{"formula": "ReWS4", "sg": "#2", "xc": "r2SCAN+D3(BJ)", "enthalpy of formation [eV/atom]": -0.76}
{"formula": "TiRb3Cl6", "sg": "#148", "xc": "DFT (r2SCAN)", "enthalpy of formation [eV/atom]": -2.15}
{"formula": "Nb4AgCu3O12", "sg": "#1", "xc": "SevenNet-0 (machine-learned potential)", "enthalpy of formation [eV/atom]": -1.81}
{"formula": "TlAlSe2", "sg": "I4/mcm", "xc": "MACE-MPA-0 (machine-learned potential)", "enthalpy of formation [eV/atom]": -0.76}
{"formula": "ordered Sn0.75Ge0.25Te0.625Se0.375", "sg": "#71", "xc": "DFT (r2SCAN)", "enthalpy of formation [eV/atom]": -0.22}
{"formula": "W2Ba3O9", "sg": "#167", "xc": "GAM", "remark": "doubtful: it includes the strain energy of another functional's geometry", "enthalpy of formation [eV/atom]": -2.28}
{"formula": "ordered Hf0.25Zr0.25Ti0.5FeIrGa", "sg": "#121", "xc": "DFT-PBEsol", "enthalpy of formation [eV/atom]": -0.61}
{"formula": "Ba3Sr2In4", "sg": "P-3m1", "xc": "DFT (r2SCAN)", "enthalpy of formation [eV/atom]": -0.47}